compound	symmetry	case	theory	result
trigonal Al5BN6	#157	+3% strain along [0001], no Poisson relaxation	DFT (r2SCAN)	strain energy per atom 10.84 meV/atom; applied uniaxial stress (σ > 0 for tension) 12.41 GPa
cubic Sc2RuCo	#225	-	TPSS	ΔHf -0.44 eV per atom